First-principles data

C2H4N2S2 [P21/c, #14] / HSE06+D3 / calculated band gap 3.25 eV